Simulation summary

RPBE//r²SCAN+rVV10 predicts that the reaction O-SiCl3* + OH → O-SiCl2(OH)* + Cl (ligand's substitution by a radical; following O-H* + SiCl4 → O-SiCl3* + HCl; the grafted Si is bonded to one O of the surface) on α-cristobalite SiO2(101) surface with 4.9 single silanol groups/nm² (periodic cell with a 1.63 nm² cross section) (remark: not checked against measurements) has an energy change on reactant adsorption (adsorbed minus separated) of 0.01 eV, an energy of the separated products relative to the separated reactants of -0.87 eV, a reaction energy from separated reactants to separated products at the most favorable site found of -1.05 eV, an energy change on going from infinitely separated reactants to surface-bound products, before any desorb of -1.02 eV and an E_des of the gas-phase product of 0.15 eV.